Simulation summary

amorphous HfO2 with a surface F density of 6.7 nm⁻², reaction F* + HfCl4 → Cl* + HfFCl3 at a full inhibitor layer of aniline (bound by aniline → aniline*; 3.3 per nm²), 1.19 nm² cell; HSE06-D3(BJ)//r2SCAN+rVV10 (remark: not checked against measurements; one patch of a glass that a learned potential made; the slab has a lower form); reaction energy before product desorption, relative to the separated reactants -0.73 eV; E(separated products) − E(separated reactants) -0.06 eV
α-cristobalite SiO2(101) surface with 4.9 NH2 groups per nm², reaction Mo(CO)6 → MoC6O6(NH2)* (in which the surface's Si-N bond parts, with what it took from the surface in brackets), 1.63 nm² cell; ωB97M-V//r2SCAN+rVV10 (remark: not checked against measurements; the slab has a lower form; the surface is metastable, as it has a lower form); reaction energy before product desorption, relative to the separated reactants -0.21 eV
amorphous WO3 with 4.1 OH per nm² (a model of tungsten's native oxide), carrying the product of O-H* + Ru(EtCp)(NC4H4) → O-Ru(EtCp)* + pyrrole, reaction Ru(EtCp)* + H2 → RuH* + EtCpH, 1.46 nm² cell; r2SCAN+rVV10 (remark: not checked against measurements; one patch of a glass that a learned potential made; the reference surface relaxed to a lower form); reaction energy before product desorption, relative to the separated reactants 0.31 eV; reaction energy between isolated reactants and isolated products, surface annealed 2.90 eV
4H-SiC(0001) surface with each outermost Si atom capped by a single H, reaction Si-H* + Hf(MeCp)2Me(OMe) → Si-Me* + HfH(MeCp)2(OMe) (Hf(MeCp)2Me(OMe) = methoxo(methyl)bis(methylcyclopentadienyl)hafnium), 0.98 nm² cell; optB88-vdW//r2SCAN+rVV10 (remark: not checked against measurements; on the hexagonally stacked one of this polytype's two terraces); reaction energy before product desorption, relative to the separated reactants -1.20 eV; E(separated products) − E(separated reactants) -0.26 eV; product desorption energy 0.94 eV
Si(100)-(2×1), with one H on each dimer atom, carrying the product of Mo(PhEt)2 → Mo(PhEt)* + PhEt (with further changes of bonds), reaction MoH2(PhEt)* + H2 → MoH2(H2)* + PhEt, 1.18 nm² cell; rev-vdW-DF2//r2SCAN+rVV10 (remark: not checked against measurements; the precursor's own reaction is doubtful); reaction energy between isolated reactants and isolated products, surface annealed 2.45 eV
bare W(110) slab, reaction MoCp2H2 → MoH(C5H5)2* + H* (MoCp2H2 = bis(cyclopentadienyl)dihydridomolybdenum) at a full inhibitor layer of aniline (bound by aniline → C6H6N* + ½ H2; 2.7 per nm²), 1.48 nm² cell; rev-vdW-DF2//r2SCAN+rVV10 (remark: not checked against measurements; a spectator ligand has slipped on or left its metal; other bonds change too; the inhibitors move aside, over an unknown barrier); reaction energy before product desorption, relative to the separated reactants 0.48 eV
amorphous MoO3 with 4.1 OH per nm² (a model of molybdenum's native oxide), reaction O-H* + Hf(NMe2)4 → O-Hf(NMe2)3* + HNMe2 (Hf(NMe2)4 = tetrakis(dimethylamido)hafnium) at a full inhibitor layer of 3-hexyne (bound by hexyne + H* → C6H11*; 2.7 per nm²), less one molecule per cell,, 1.46 nm² cell; HSE06-D3(BJ)//r2SCAN+rVV10 (remark: not checked against measurements; a surface atom is drawn up, over an unknown barrier; one patch of a glass that a learned potential made); reaction energy before product desorption, relative to the separated reactants -2.03 eV; E(separated products) − E(separated reactants) -1.36 eV
Ru(0001), with a quarter layer of O in hcp hollows (2×2), reaction [C4H9S]* + HfCl4 → Cl* + [C4H9S]HfCl3 at a full inhibitor layer of butanethiol (bound by BuSH → C4H9S* + ½ H2; 5.7 per nm²), 1.76 nm² cell; r2SCAN+rVV10 (remark: not checked against measurements); E(separated products) − E(separated reactants) 1.66 eV
TiN (100), bare, reaction [C6H6N]* + Si2Cl6 → Cl* + [C6H6N]Si(SiCl3)Cl2 at a full inhibitor layer of aniline (bound by aniline → C6H6N* + ½ H2; 4.5 per nm²), 1.78 nm² cell; r2SCAN+rVV10 (remark: not checked against measurements; its electronic state is in doubt; other bonds change too); reaction energy before product desorption, relative to the separated reactants -0.69 eV
bare Cu(111) slab, reaction SiMe2Cl2 → SiC2H6Cl* + Cl* (SiMe2Cl2 = dichlorodimethylsilane), 0.88 nm² cell; RPBE//r2SCAN+rVV10 (remark: not checked against measurements); reaction energy before product desorption, relative to the separated reactants 0.68 eV
amorphous Al2O3 with 7.2 OH per nm², carrying the product of O-H* + MoOF4 → O-MoOF3* + HF, reaction MoOF3* + H2 → MoHOF2* + HF, 1.11 nm² cell; ωB97M-V//r2SCAN+rVV10 (remark: not checked against measurements; one patch of a glass that a learned potential made; the slab has a lower form); reaction energy before product desorption, relative to the separated reactants 1.03 eV; E(separated products) − E(separated reactants) 1.13 eV; product desorption energy 0.11 eV
bare Pt(111) slab, reaction Ru(tmm)(CO)3 → Ru(tmm)(CO)2* + CO* (Ru(tmm)(CO)3 = tricarbonyl(trimethylenemethane)ruthenium) at a full inhibitor layer of acetic acid (bound by AcOH → C2H3O2* + ½ H2; 7.2 per nm²), less one molecule per cell,, 1.67 nm² cell; optB88-vdW//r2SCAN+rVV10 (remark: not checked against measurements; a spectator ligand has slipped on or left its metal; a surface atom is drawn up, over an unknown barrier; includes a rearrangement of the surface; the inhibitors move aside, over an unknown barrier); reaction energy before product desorption, relative to the separated reactants 1.52 eV